Simulation summary

Crystal & System & Method & Remark & Result \\
\hline
SiO$_2$-covered Si(001) (model #2) & Si atom (bonded to 1 O at 1.66 Å and 3 Si at 2.33 to 2.47 Å; 1.4 Å from the defect's centre; 0.3 Å into the amorphous SiO2 from the interface) at an O vacancy (charge 0; 1.4 Å into the amorphous SiO2 from the interface) in a stack & HSE06 ΔSCF & atoms' shifts narrowly missed their lab check; one small model of the interface; the frozen core made Si's shifts 12% too large in test molecules & ΔBE (Si 2p, same atom, with defect minus without) -0.61 eV \\
c-Si & Zn–Sn complex (ZnSi–SnSi), charge -2, atom: Si with 1 Zn at 2.31 Å and 3 Si at 2.33 to 2.34 Å, 2.3 Å from the defect & HSE06 ΔSCF on r2SCAN geometries & such values missed their lab check; one k-point can split like atoms by about 0.3 eV; the frozen core may make Si's shifts 10 to 20% too large & Si 2p core-level shift relative to the perfect crystal -1.31 eV \\